Simulation summary

Calculations on Sc6P2O [P21/c] with r2SCAN yield a real part ε_1 of the complex permittivity for 633 nm light of -0.03 and an imaginary part of the dielectric function at 633 nm of 12.
Calculations on CaLaTe2 [R-3m] with r2SCAN+rVV10 yield a real part ε_1 of the complex permittivity for 633 nm light of 3.4 and an imaginary part of the dielectric function at 633 nm of 2.1.
Calculations on Ta2Pd5Pt5 [C2/m] with r2SCAN yield a real part ε_1 of the complex permittivity for 633 nm light of 1.3 and an imaginary part of the dielectric function at 633 nm of 34.
With r2SCAN, we obtain for ordered Sr0.5Ca0.5 [P4/nmm] a real part ε_1 of the complex permittivity for 633 nm light of -8.9 and an imaginary part of the dielectric function at 633 nm of 4.7.